First-principles data

At the HISS level, an O dangling bond (backed by one Si) near the interface of SiO2 on Si(111) (4.2 Å from interface 1 on the amorphous SiO2 side) (remark: one site in one model; one charge is only metastable; the defect moves or rebonds away from this site; the same calculation in HSE06 missed its lab check) shows a transition level above valence band of Si (+1/-1) of 1.52 eV. According to r²SCAN+rVV10, the etch step *MoF4 + *F → MoF5(g) (the Mo is an adatom, and takes F from the terrace) on Mo(110) at a terrace loading of 8.0 F/nm² (1.12 nm^2 surface supercell) has a Mo-F distance at the transition state (a bond that the reaction forms) of 2.35 Å, a Mo-F distance at the transition state (a bond that the reaction breaks, shorter of two) of 2.08 Å, a Mo-F distance at the transition state (a bond that the reaction breaks, longer of two) of 3.81 Å and a lower bound on the transition state's imaginary frequency of 67 cm-1. At the rev-vdW-DF2 level, the reaction SiH4* → SiH3* + H* on Ni/Si-terminated NiSi(111) precovered with 1.3 (Cp) per nm² (cell cross-section 1.54 nm^2) (remark: this method missed its lab check on clean surfaces' barriers; an adsorbed state may be short-lived; the barrier may be too low, as DFT didn't follow the whole path) shows an activation barrier from the adsorbed reactant of 0.09 eV. At the r²SCAN + T-matrix and Boltzmann transport level, a Sr_Si center in 4H-carborundum (4H, Si(k) site, q = -2, defect concentration 1×10²⁰ cm⁻³, free-carrier scattering neglected) (remark: this method missed its lab check on dopants that give free carriers; the defect's scattering is probably a little low) shows a mean phonon-defect scattering rate (2 THz) of 2.7 ns⁻¹, a mean phonon-defect scattering rate (3 THz) of 270 ns⁻¹, a mean phonon-defect scattering rate (4 THz) of 170 ns⁻¹, a mean phonon-defect scattering rate (6 THz) of 70 ns⁻¹, a mean phonon-defect scattering rate (8 THz) of 130 ns⁻¹ and a mean phonon-defect scattering rate (12 THz) of 110 ns⁻¹.